[r2SCAN] Ca/Zr co-substituted wurtzite AlN with cation-site fractions of 8.33% Ca and 8.33% Zr, (0001) growth plane, -1% biaxial strain, one quasi-random Al40Ca4Zr4N48 simulation cell, free of domain walls (remark: not checked against measurements): piezoelectric constant e33 = 1.45 C/m2, piezoelectric constant e31 = -0.68 C/m2, piezoelectric constant e15 = -0.42 C/m2, piezoelectric stress constant e31,f of a clamped thin film = -1.22 C/m2